Simulation summary

Calculations on GeSi₅ (P2/m, #10) (keeping the SnSi₅ lattice) with DFT (PBE) yield a directionally averaged hole effective mass (harmonic mean) of 0.175 mₑ. With mBJ, we obtain for Cd₂ZnTe₃ (Cm, #8) a directionally averaged hole effective mass (harmonic mean) of 0.322 mₑ. Calculations on BN (boron nitride) (P-6m2, #187) ((0001)-plane biaxial strain: -1%) with GFN1-xTB (tight binding) (remark: doubtful) yield a directionally averaged hole effective mass (harmonic mean) of 1.813 mₑ. With PBE+D3(BJ), we obtain for BiSbSe₂Te (R3m, #160) a directionally averaged hole effective mass (harmonic mean) of 0.127 mₑ, a Hill-averaged shear modulus G_H of 24.62 GPa, a Hill Young's modulus E_H of 61.21 GPa, a second-order elastic constant C11 of 83.60 GPa and a second-order elastic constant C12 of 24.10 GPa. Calculations on NaBr (sodium bromide) (Fm-3m, #225) (keeping the AgBr lattice) with r2SCAN+D3(BJ) yield a directionally averaged hole effective mass (harmonic mean) of 0.943 mₑ. With DFT (PBEsol), we obtain for AgFeMn₂O₆ (R3, #146) (remark: doubtful: the gap is so narrow that the bands may be inverted) a directionally averaged hole effective mass (harmonic mean) of 2.718 mₑ. With DFT (PBE), we obtain for β-cristobalite silica (Fd-3m, #227) (+3.6% strain along [001], no Poisson relaxation) (remark: doubtful) a directionally averaged hole effective mass (harmonic mean) of 1.404 mₑ. Calculations on Be₃CS (P3m1, #156) with TPSS (remark: doubtful) yield a directionally averaged hole effective mass (harmonic mean) of 0.689 mₑ. Calculations on RbCuH₂O₂ (C2, #5) with DFT (PBEsol) (remark: doubtful) yield a directionally averaged hole effective mass (harmonic mean) of 7.357 mₑ. With vdW-DF-cx, we obtain for LaYTa2O8 (P2) (+4.5% shear strain between [010] and [100]) a directionally averaged hole effective mass (harmonic mean) of 2.422 mₑ. With DFT (PBEsol), we obtain for InAuS₃ (C2/c, #15) ((100)-plane biaxial strain: -1.2%) a directionally averaged hole effective mass (harmonic mean) of 2.394 mₑ. Calculations on NaLiSO (P3m1) with DFT (PBE) (remark: doubtful: the gap is so narrow that the bands may be inverted) yield a directionally averaged hole effective mass (harmonic mean) of 1.116 mₑ. Measurements on CuInS2 (roquesite, I-42d) find a hole mass of 1.3 m_e (Hall effect). Calculations on CuInS₂ (copper indium sulfide) (P6₃/mmc, #194) with DFT (PBE) (remark: doubtful) yield a directionally averaged hole effective mass (harmonic mean) of 0.792 mₑ. With DFT (PBEsol), we obtain for K4InTaCl12 (R-3m) (-3% biaxial strain in the (0001) plane) (remark: doubtful) a directionally averaged hole effective mass (harmonic mean) of 1.257 mₑ. Calculations on LaScAl₂O₆ (R3, #146) with DFT (PBEsol) (remark: doubtful) yield a directionally averaged hole effective mass (harmonic mean) of 1.375 mₑ. With DFT (PBE), we obtain for a freestanding sheet of InS (indium monosulfide) (remark: doubtful) a directionally averaged hole effective mass (harmonic mean) of 3.917 mₑ.